Calculated properties

C₅Si₂Ti₂W in R3m (pressure: 7.5 GPa) was studied in r²SCAN, where its volumetric strain equals -3.407 %.
Al₃CoTa₄ in Cm was studied in r²SCAN, where its mean radius of the first coordination shell around the tantalum site equals 2.918 Å.